Simulation summary

Task: estimate the r2SCAN + spin-orbit coupling result for Au1 Na5 Se12 (space group P21).
Answer: electronic band gap at the r2SCAN+SOC level 1.10 eV

Task: estimate the r2SCAN+rVV10 result for B1 Ba2 Cl17 Zr6 (space group I4/m).
Answer: number of 5p electrons per barium atom in filled states 6.0, occupied Ba 5p band center relative to the valence band maximum -13.71 eV, number of 4d electrons per zirconium atom in filled states 2.8, number of 2p electrons per boron atom in filled states 2.5, occupied B 2p band center relative to the valence band maximum -1.98 eV and number of 3p electrons per chlorine atom in filled states 5.5

Q: What does r²SCAN give for Ca1 O8 Ru2 Sr1 (space group P-3m1)?
A: The Vzz(Sr) is -11.2 ×10²¹ V/m², the electric field gradient asymmetry η at the strontium nucleus is 0.01, the absolute value of eQV_zz/h at the strontium nucleus is 82.8 MHz, the max. NQR freq. (Sr) is 13.8 MHz, the Vzz(Ca) is -2.91 ×10²¹ V/m² and the electric field gradient asymmetry η at the calcium nucleus is 0.01.

Task: estimate the r²SCAN result for Au1 Ca1 Sr1 (space group I4mm).
Answer: Fermi-level density of states g(EF) in the presence of SOC 0.86 per eV per atom

Q: What does r²SCAN give for P1 Sb6 Ti10 (space group P-31m)?
A: The Vzz(Sb) is 11.5 ×10²¹ V/m², the electric field gradient asymmetry η at the antimony nucleus is 0.98, the absolute value of eQV_zz/h at the antimony nucleus is 151 MHz, the max. NQR freq. (Sb) is 40.0 MHz, the Vzz(P) is -0.81 ×10²¹ V/m² and the electric field gradient asymmetry η at the phosphorus nucleus is 0.00.

Task: estimate the r²SCAN result for Rh1 Ta5 (space group P4/mmm).
Answer: Ta–Rh nearest-neighbor distance 2.79 Å and nearest-neighbour Ta–Ta distance 2.83 Å

Q: What does r²SCAN give for Cm (space group Fm-3m)?
A: The volume-normalized absorption cross section of a small nanosphere in water (400–700 nm) is 16 μm²/μm³ and the volume-normalized absorption cross section of a small nanosphere in water (700–1350 nm) is 3.9 μm²/μm³.

Q: What does r²SCAN give for Sc6 Si1 Zn5 (space group Cmmm)?
A: The shear modulus μ is 48.9 GPa, the E is 123 GPa, the Poisson's ratio ν is 0.26, the ρ is 4.74 g/cm3, the incompressibility K is 85.1 GPa and the universal anisotropic index is 1.5.

Q: What does r²SCAN give for Ga2 Mg1 Sr3 (space group P4/mmm)?
A: The ρλ along the worst axis is 19.8 ×10⁻¹⁶ Ω m².

Task: estimate the r2SCAN+rVV10 result for As3 La4 O2 Sr2 (space group I4/mmm).
Answer: E_form -2.08 eV/atom

Q: What does r2SCAN+rVV10 shifted to the HSE06 gap give for Fr3Ca2I2Cl5 (space group I4/mmm)?
A: The E_onset (direct absorption, α = 1/μm) is 5.36 eV, the theoretical blueshift of the absorption onset from the bandgap is 0.06 eV, the E_onset (direct absorption, α = 10/μm) is 5.93 eV, the linear absorption coefficient (direct transitions, 589 nm) is 0.00 per μm and the ideal solar cell efficiency η (thickness L = 0.5 μm, direct absorption) is 0.0 %.

Q: What does r²SCAN give for Ba3Pd2Sn4 (space group C2/m)?
A: The Vzz(Pd) is 6.24 ×10²¹ V/m², the electric field gradient asymmetry η at the palladium nucleus is 0.78, the absolute value of eQV_zz/h at the palladium nucleus is 99.6 MHz and the max. NQR freq. (Pd) is 27.3 MHz.

Q: What does r2SCAN+rVV10 shifted to the HSE06 gap give for Cu3 P5 Sr6 (space group P42mc)?
A: The theoretical blueshift of the absorption onset from the bandgap is 0.18 eV, the E_onset (direct absorption, α = 10/μm) is 2.08 eV, the linear absorption coefficient (direct transitions, 589 nm) is 12 per μm and the ideal solar cell efficiency η (thickness L = 0.5 μm, direct absorption) is 22.1 %.

Q: What does r²SCAN give for C1 Ga1 La1 Ru2 (space group Cmcm)?
A: The mean atomic volume is 16.7 Å3/atom.

Task: estimate the r2SCAN+rVV10 result for K5 Se3 (space group I4/m).
Answer: E_form -1.26 eV/atom

Task: estimate the r²SCAN result for H-lanthanum orthoborate (space group P21/m).
Answer: elastic stiffness C44 26.5 GPa, elastic stiffness C55 39.2 GPa, elastic stiffness C66 65.9 GPa, elastic stiffness C15 24.8 GPa, elastic stiffness C25 11.1 GPa and elastic stiffness C35 33.3 GPa

Task: estimate the HSE06 result for C7H12O10SZn (space group Cc).
Answer: theoretical minimum vertical gap between the valence and conduction bands 4.29 eV and theoretical band-gap energy (incl. SOC) 4.29 eV

Q: What does r²SCAN give for Ga3 Ir2 La2 (space group C2/m)?
A: The Fermi-level density of states g(EF) in the presence of SOC is 0.54 per eV per atom.

Q: What does r²SCAN give for La2In2Si (space group Cmcm)?
A: The volume magnetization μ0M is 0.037 T and the spin polarization ratio at the Fermi level is 8 %.

Task: estimate the r²SCAN result for Au1 Mg1 Zr2 (space group P4mm).
Answer: reflectivity (450 nm) 58 %, reflectivity (550 nm) 61 %, reflectivity (633 nm) 63 % and reflectivity (650 nm) 63 %

Q: What does r²SCAN give for barium tin tetrafluoride (space group R-3m)?
A: The Sn–F nearest-neighbor distance is 2.48 Å and the Ba–F nearest-neighbor distance is 2.64 Å.

Task: estimate the r²SCAN result for Cu1 Sc2 Se4 (space group Fd-3m) (remark: metallic, and in good metals electrons carry most of the heat).
Answer: bulk/shear modulus ratio 3.04, longitudinal speed of sound 4.52 km/s, transverse elastic wave velocity vt 2.16 km/s, mean acoustic wave velocity 2.43 km/s, characteristic Debye temperature Θ 255 K and minimal lattice thermal conductivity (k_min) 0.61 W/(m K)

Q: What does r2SCAN+rVV10 give for Ir1 Pd1 Se6 (space group P-1)?
A: The magnetization M is 0.00 μB per atom.

Q: What does r²SCAN give for As3 P1 S2 Sc6 (space group C2/m)?
A: The real part ε1 of the complex permittivity for 633 nm light is 7.5 and the imaginary relative permittivity (2nk) at 633 nm is 7.6.